With r2SCAN+rVV10, we obtain for CsSnSb (Pnma) an E_f of -0.41 eV/atom.